Simulation summary

Compound & Symmetry & System & Functional & Remark & Result \\
\hline
Ni2Cu3 & C2/m & ε_[100] = -2%, uniaxial & PBEsol & - & total energy per atom referenced to zero strain 3.836 meV atom⁻¹; uniaxial normal stress (compression negative) -5.592 GPa \\
Sr4PtO6 & R-3c & ε_[1-100] = +1%, uniaxial & PBEsol & - & total energy per atom referenced to zero strain 0.474 meV atom⁻¹; uniaxial normal stress (compression negative) 1.173 GPa \\
ordered NbAs0.125P0.875 & C2 & ε_[100] = +1%, uniaxial & MACE-MPA-0 (machine-learned potential) & - & total energy per atom referenced to zero strain 1.612 meV atom⁻¹; uniaxial normal stress (compression negative) 3.249 GPa \\
SnSi5 & P3m1 & +0.5% biaxial strain in the (0001) plane & LDA & - & total energy per atom referenced to zero strain 0.528 meV atom⁻¹; mean in-plane normal stress in the tension-positive convention 0.864 GPa \\
rhombohedral silver bismuth selenide & R-3m & ε_[0001] = +1.5%, uniaxial & PBE & - & total energy per atom referenced to zero strain 0.706 meV atom⁻¹; uniaxial normal stress (compression negative) 0.605 GPa \\
ordered Sn0.5Si0.5O2 & Cmmm & (001) biaxial strain, ε = -1% & r²SCAN & - & total energy per atom referenced to zero strain 2.865 meV atom⁻¹; mean in-plane normal stress in the tension-positive convention -4.752 GPa \\
zeta-Nb4C3 & - & ε_[11-20] = -1.5%, uniaxial & MEAM (force field) & doubtful: the cells may differ in a second way, such as a distortion that only some of them made, so their differences needn't come from the stated change & total energy per atom referenced to zero strain 2.429 meV atom⁻¹; uniaxial normal stress (compression negative) -4.768 GPa \\
AlB3N2P2 & P3m1 & (0001) biaxial strain, ε = -2.4% & PBE+D3(BJ) & doubtful & total energy per atom referenced to zero strain 24.99 meV atom⁻¹ \\
rhombohedral BaTiO3 & R3m & +3% uniaxial strain along [0001], other dimensions held & SevenNet-0 (machine-learned potential) & - & total energy per atom referenced to zero strain 6.204 meV atom⁻¹; uniaxial normal stress (compression negative) 4.678 GPa \\
In3Al2GaSe6 & - & sheet, +0.75% biaxial strain in its plane & WC & - & total energy per atom referenced to zero strain 0.687 meV atom⁻¹; mean in-plane 2D stress (positive = tensile) 0.590 N/m \\
zirconium silicon sulfide (ZrSiS) & P4/nmm & (001) biaxial strain, ε = -2.4% & MACE-MPA-0+D3(BJ) (machine-learned potential) & - & total energy per atom referenced to zero strain 22.08 meV atom⁻¹; mean in-plane normal stress in the tension-positive convention -9.280 GPa \\
LuAuGe & P63mc & -0.5% uniaxial strain along [0001] & MACE-MPA-0 (machine-learned potential) & - & total energy per atom referenced to zero strain 0.119 meV atom⁻¹; uniaxial normal stress (compression negative) -0.369 GPa \\
KScSTe & R3m & +1.5% uniaxial strain along [11-20] & MACE-MPA-0+D3(BJ) (machine-learned potential) & - & total energy per atom referenced to zero strain 1.111 meV atom⁻¹; uniaxial normal stress (compression negative) 0.888 GPa \\
WMoS2Se2 & Pm & (001) biaxial strain, ε = +1% & rev-vdW-DF2 & - & total energy per atom referenced to zero strain 2.736 meV atom⁻¹; mean in-plane normal stress in the tension-positive convention 2.379 GPa \\
ordered W0.5Mo0.5O3 & Amm2 & (001) biaxial strain, ε = -1.5% & vdW-DF-C09 & - & total energy per atom referenced to zero strain 7.815 meV atom⁻¹; mean in-plane normal stress in the tension-positive convention -6.810 GPa \\
B2PN & - & atomically thin sheet, in-plane ε_xx = ε_yy = +1.5% & MACE-MPA-0 (machine-learned potential) & doubtful: it relaxed to a cell whose proportions differ from the given one's by over 8% & total energy per atom referenced to zero strain 8.300 meV atom⁻¹; mean in-plane 2D stress (positive = tensile) 2.489 N/m \\
B20 cobalt monosilicide & - & sheared by +3% between the [001] and [110] axes & GFN1-xTB (tight binding) & - & total energy per atom referenced to zero strain 2.159 meV atom⁻¹; shearing stress (τ) 1.975 GPa \\
ordered AlP0.8As0.2 & I-4 & ε_[001] = +1.2%, uniaxial & GFN1-xTB (tight binding) & - & total energy per atom referenced to zero strain 0.633 meV atom⁻¹; uniaxial normal stress (compression negative) 0.798 GPa \\
PbSi5N8 & R-3m & (0001) biaxial strain, ε = -1.5% & GFN1-xTB (tight binding) & - & total energy per atom referenced to zero strain 6.578 meV atom⁻¹; mean in-plane normal stress in the tension-positive convention -7.393 GPa \\
ordered ZnS0.5Se0.5 & P3m1 & +3% (0001) biaxial strain, out-of-plane dimension fixed & rVV10 & - & total energy per atom referenced to zero strain 17.47 meV atom⁻¹; mean in-plane normal stress in the tension-positive convention 4.025 GPa \\
GeSi4C5 & I-4m2 & +0.8% biaxial strain in the (001) plane & PET-OMat-S (machine-learned potential) & - & total energy per atom referenced to zero strain 1.584 meV atom⁻¹; mean in-plane normal stress in the tension-positive convention 3.020 GPa \\
CdBiS2Cl & Pnma & -3% biaxial strain in the (100) plane, other dimensions held & PET-OMat-S (machine-learned potential) & - & total energy per atom referenced to zero strain 11.90 meV atom⁻¹; mean in-plane normal stress in the tension-positive convention -2.865 GPa \\
CuTlSe2 & I-42d & (110) biaxial strain, ε = -2.25% & SCAN & - & total energy per atom referenced to zero strain 8.009 meV atom⁻¹; mean in-plane normal stress in the tension-positive convention -2.157 GPa \\
Se & Pm-3m & +1.2% biaxial strain in the (001) plane & r²SCAN+D3(BJ) & doubtful & total energy per atom referenced to zero strain 3.385 meV atom⁻¹ \\
NbW2MoSe8 & Pmm2 & ε_[001] = +2%, uniaxial & rev-vdW-DF2 & - & total energy per atom referenced to zero strain 4.058 meV atom⁻¹; uniaxial normal stress (compression negative) 3.083 GPa \\
ordered Sc0.8In0.2N & Immm & (001) biaxial strain, ε = +3% & PBEsol & - & total energy per atom referenced to zero strain 27.26 meV atom⁻¹; mean in-plane normal stress in the tension-positive convention 12.39 GPa \\
In2Ga3N2As3 & Imm2 & under uniaxial strain of +1% in the [100] direction, other dimensions fixed & PBE & - & total energy per atom referenced to zero strain 0.837 meV atom⁻¹; uniaxial normal stress (compression negative) 1.338 GPa \\
lithium hexafluoroplatinate(IV) (Li2PtF6) & P42/mnm & +3% (001) biaxial strain, out-of-plane dimension fixed & PBE & - & total energy per atom referenced to zero strain 6.800 meV atom⁻¹; mean in-plane normal stress in the tension-positive convention 2.839 GPa \\
Ga3AsP2O12 & C2 & (001) biaxial strain, ε = -1.6% & r²SCAN & - & total energy per atom referenced to zero strain 2.099 meV atom⁻¹; mean in-plane normal stress in the tension-positive convention -1.201 GPa \\
ordered Ge0.25Si0.75O2 & C2/m & +2% (100) biaxial strain, out-of-plane dimension fixed & PET-OMAD-S (machine-learned potential) & - & total energy per atom referenced to zero strain 13.93 meV atom⁻¹; mean in-plane normal stress in the tension-positive convention 12.99 GPa \\
Pb4SeSTe2 & P4/mmm & +1.5% shear strain between [001] and [110] & r²SCAN & - & total energy per atom referenced to zero strain 0.376 meV atom⁻¹; shearing stress (τ) 0.252 GPa \\
orthorhombic lanthanum tantalate & - & sheared by +1.5% between the [100] and [010] axes & PET-OMAD-S+D3(BJ) (machine-learned potential) & - & total energy per atom referenced to zero strain 0.490 meV atom⁻¹; shearing stress (τ) 0.750 GPa \\